crystal  space group  theory  result  experiment
ScAlTa2O8  P1  DFT (r2SCAN)  ρ 7.439 g/cm^3; mean distance to the closest neighbouring atom 1.932 angstrom; lattice parameter a 4.925 angstrom; unit-cell parameter b 4.979 angstrom; lattice parameter c 5.176 angstrom; mean interatomic distance between scandium and its 7 nearest neighbouring atoms 2.167 angstrom  -
MnRu4Ir  Pm  DFT (PBEsol)  ρ 13.73 g/cm^3; mean distance to the closest neighbouring atom 2.607 angstrom; lattice parameter a 4.589 angstrom; unit-cell parameter b 2.655 angstrom; lattice parameter c 6.468 angstrom; ∠(a, c) of the conventional cell 90.03 deg  -
Na3Cu3P2Se2S6  P1  DFT (r2SCAN)  ρ 3.332 g/cm^3; mean distance to the closest neighbouring atom 2.247 angstrom; lattice parameter a 6.188 angstrom; unit-cell parameter b 6.267 angstrom; lattice parameter c 8.642 angstrom; mean interatomic distance between sulfur and its 2 nearest neighbouring atoms 2.177 angstrom  -
β-cristobalite silica  I-42d  hybrid DFT (HSE06)  ρ 2.147 g/cm^3; mean distance to the closest neighbouring atom 1.609 angstrom; lattice parameter a 5.034 angstrom; lattice parameter c 7.334 angstrom; mean interatomic distance between oxygen and its 2 nearest neighbouring atoms 1.609 angstrom  a = 5.07, c = 7.17 Å (β-cristobalite); SiO2 (α): density = 2.6 g/cm³